First-principles data

Within r2SCAN meta-GGA, MnSrSiO5 (No. 2) is found to have a formation energy of -2.76 eV/atom. Zr16Hf4O37S (No. 1) was studied in r2SCAN meta-GGA, where its formation energy equals -3.58 eV/atom. Within r2SCAN meta-GGA, BeRb2SiO4 (No. 186) is found to have a formation energy of -2.56 eV/atom. Within r2SCAN+U, V9RhCr2Mg6O24 (No. 2) is found to have a formation energy of -2.59 eV/atom. KInO2 (potassium indium oxide) (No. 166) was studied in r2SCAN meta-GGA, where its formation energy equals -1.82 eV/atom. MoHg10LiSe4S8 (No. 1) was studied in r2SCAN+rVV10, where its formation energy equals -0.27 eV/atom. Ni4Ga3Ge4 (nickel gallium germanide) (No. 160) was studied in DFT-LDA, where its formation energy equals -0.33 eV/atom. Within r2SCAN+rVV10, LaK2Sb4O12Cl (No. 148) is found to have a formation energy of -2.03 eV/atom. Within r2SCAN meta-GGA, zinc-blende ZnS (F-43m) is found to have a formation energy of -0.98 eV/atom. Experimentally, it has a formation enthalpy of -205.98 kJ/mol (298 K, more stable of two crystalline forms). Within r2SCAN meta-GGA, intermetallic LuNiSn2 (No. 62) is found to have a formation energy of -0.51 eV/atom. Within r2SCAN+rVV10, Th2CsAs2P (No. 156) is found to have a formation energy of -1.33 eV/atom. LaAgBi22Al8O48 (Pm) was studied in r2SCANh, where its formation energy equals -1.73 eV/atom.